Formula; Space group; System; Theory; HSE06+SOC band gap of the bands used [eV]
cubic lithium titanium iridium silicide (LiTiIrSi); F-43m, No. 216; temperature: 900, bands: hse06, carriers: holes, doping: 19; r2SCAN's bands fitted to HSE06's (with spin-orbit coupling); 1.78